{"formula": "(001)-oriented potassium manganese chloride surface", "sg": "P2₁/m, #11", "case": "t_film = 8.0 Å", "xc": "r²SCAN", "remark": "not the ground state", "specific surface energy [J m-2]": 0.08}
{"formula": "Li2TlMnBr6", "sg": "P-1", "case": "(100) surface, 10.4 Å film", "xc": "LDA", "remark": "doubtful: it includes the strain energy of another functional's geometry", "specific surface energy [J m-2]": 0.26}
{"formula": "(10-10)-oriented delafossite silver aluminate surface", "sg": "R-3m, #166", "case": "t_film = 6.7 Å", "xc": "r2SCAN+rVV10", "remark": "doubtful: it includes the strain energy of another functional's geometry", "specific surface energy [J m-2]": 2.86}
{"formula": "(11-20)-oriented Li₂KAsBr₆ surface", "sg": "R-3, #148", "case": "t_film = 10.0 Å", "xc": "PBEsol+D3", "remark": "doubtful: it includes the strain energy of another functional's geometry", "specific surface energy [J m-2]": 0.32}
{"formula": "(010)-oriented Mo₂V surface", "sg": "Cmcm, #63", "case": "t_film = 13.0 Å", "xc": "PET-MAD-S 1.6 (machine-learned potential)", "specific surface energy [J m-2]": 3.06}
{"formula": "CdZnS2", "sg": "Pmc21", "case": "(010) surface, 13.8 Å film", "xc": "PET-OMat-S (machine-learned potential)", "specific surface energy [J m-2]": 0.36}
{"formula": "(11-20)-oriented SnPb₃MgS₅ surface", "sg": "R3m, #160", "case": "t_film = 4.0 Å", "xc": "PET-MAD-S 1.6 (machine-learned potential)", "specific surface energy [J m-2]": 0.18}
{"formula": "(100)-oriented Ga₃V surface", "sg": "I4/mmm, #139", "case": "t_film = 5.5 Å", "xc": "WC", "remark": "doubtful: it includes the strain energy of another functional's geometry", "specific surface energy [J m-2]": 1.64}
{"formula": "(001)-oriented ZnMgO₂ surface", "sg": "I4₁/amd, #141", "case": "t_film = 6.4 Å", "xc": "GGA-PBEsol", "specific surface energy [J m-2]": 0.86}
{"formula": "(11-20)-oriented WNbTa₂C₃ surface", "sg": "R3m, #160", "case": "t_film = 7.7 Å", "xc": "optPBE-vdW", "remark": "doubtful: it includes the strain energy of another functional's geometry", "specific surface energy [J m-2]": 3.28}
{"formula": "(100)-oriented CoRhSrSi₂ surface", "sg": "I-4m2, #119", "case": "t_film = 4.0 Å", "xc": "HSE06", "remark": "doubtful: it includes the strain energy of another functional's geometry", "specific surface energy [J m-2]": 1.65}
{"formula": "(110)-oriented Fe₂TiSi surface", "sg": "Fm-3m, #225", "case": "t_film = 4.0 Å", "xc": "PET-OMat-S (machine-learned potential)", "specific surface energy [J m-2]": 2.37}
{"formula": "(010)-oriented AgH₃NBr surface", "sg": "P2₁/m, #11", "case": "t_film = 14.8 Å", "xc": "PET-OMat-S (machine-learned potential)", "specific surface energy [J m-2]": 0.07}
{"formula": "(100)-oriented Cu₂RhFe surface", "sg": "I-4m2, #119", "case": "t_film = 3.7 Å", "xc": "HSE06", "remark": "doubtful: it includes the strain energy of another functional's geometry", "specific surface energy [J m-2]": 1.75}
{"formula": "(10-11)-oriented V₄C₃ surface", "sg": "R-3m, #166", "case": "t_film = 12.5 Å", "xc": "HSE06", "remark": "doubtful: it includes the strain energy of another functional's geometry", "specific surface energy [J m-2]": 3.65}
{"formula": "(101)-oriented BiCu₂Sc₂ surface", "sg": "P4/mbm, #127", "case": "t_film = 5.0 Å", "xc": "LDA", "remark": "doubtful: it includes the strain energy of another functional's geometry", "specific surface energy [J m-2]": 1.61}
{"formula": "(100)-oriented TaZn₂N₃ surface", "sg": "Cmc2₁, #36", "case": "t_film = 14.6 Å", "xc": "r²SCAN", "specific surface energy [J m-2]": 1.12}
{"formula": "(010)-oriented SnCdPbTe₃ surface", "sg": "Imm2, #44", "case": "t_film = 6.3 Å", "xc": "PET-OMAD-S (machine-learned potential)", "specific surface energy [J m-2]": 0.13}
{"formula": "(010)-oriented WHfMn₂O₈ surface", "sg": "Cmmm, #65", "case": "t_film = 7.0 Å", "xc": "PET-OMat-S (machine-learned potential)", "remark": "not the ground state", "specific surface energy [J m-2]": 0.22}
{"formula": "(10-11)-oriented Pt₄Rh surface", "sg": "R-3m, #166", "case": "t_film = 4.8 Å", "xc": "PET-OMAD-S (machine-learned potential)", "specific surface energy [J m-2]": 1.99}
{"formula": "(11-20)-oriented Cu₃Co surface", "sg": "P-6m2, #187", "case": "t_film = 5.0 Å", "xc": "EAM (force field)", "specific surface energy [J m-2]": 1.84}
{"formula": "(100)-oriented GaInBSb₃ surface", "sg": "Imm2, #44", "case": "t_film = 4.1 Å", "xc": "GGA-PBEsol", "specific surface energy [J m-2]": 0.45}
{"formula": "(110)-oriented CdLi₂Sb surface", "sg": "Fm-3m, #225", "case": "t_film = 9.5 Å", "xc": "GGA-PBEsol", "specific surface energy [J m-2]": 0.52}
{"formula": "(11-20)-oriented Ga₂NbZr₃C₂ surface", "sg": "P3m1, #156", "case": "t_film = 4.9 Å", "xc": "PET-OMAD-S (machine-learned potential)", "specific surface energy [J m-2]": 2.22}
{"formula": "(010)-oriented PdCoY₄ surface", "sg": "C2/c, #15", "case": "t_film = 13.1 Å", "xc": "r²SCAN", "specific surface energy [J m-2]": 0.85}
{"formula": "(110)-oriented IrKCs₂H₆ surface", "sg": "Fm-3m, #225", "case": "t_film = 6.2 Å", "xc": "GGA-PBEsol", "specific surface energy [J m-2]": 0.30}
{"formula": "(110)-oriented SnCa₂Ba surface", "sg": "Cmcm, #63", "case": "t_film = 9.5 Å", "xc": "SOGGA", "remark": "doubtful: it includes the strain energy of another functional's geometry", "specific surface energy [J m-2]": 0.71}
{"formula": "Ag5Zn2Ga4", "sg": "C2/m", "case": "(100) surface, 9.2 Å film", "xc": "BEEF-vdW", "remark": "doubtful: it includes the strain energy of another functional's geometry", "specific surface energy [J m-2]": 0.77}
{"formula": "Ti4Nb3", "sg": "I4/mmm", "case": "(110) surface, 6.9 Å film", "xc": "HISS", "remark": "doubtful: it includes the strain energy of another functional's geometry", "specific surface energy [J m-2]": 2.17}
{"formula": "(001)-oriented RhMg₂Sr surface", "sg": "Cmcm, #63", "case": "t_film = 4.0 Å", "xc": "HSE06", "remark": "doubtful: it includes the strain energy of another functional's geometry", "specific surface energy [J m-2]": 0.73}
{"formula": "(10-10)-oriented Ni₂YMgSi₂ surface", "sg": "P-3m1, #164", "case": "t_film = 10.5 Å", "xc": "HSE06", "remark": "doubtful: it includes the strain energy of another functional's geometry", "specific surface energy [J m-2]": 2.04}
{"formula": "(11-20)-oriented ε-ditungsten carbide surface", "case": "t_film = 5.2 Å", "xc": "HSEsol", "remark": "doubtful: it includes the strain energy of another functional's geometry", "specific surface energy [J m-2]": 3.78}